Calculated properties

Crystal, Space group, Method, Remark, Excess enthalpy over a mechanical mixture of Cm Cd₄ZnTe₅ and Cm Hg₄ZnTe₅ [meV atom⁻¹]
CdHg₇Zn₂Te₁₀, P1, B3LYP, doubtful: it includes the strain energy of another functional's geometry, -0.379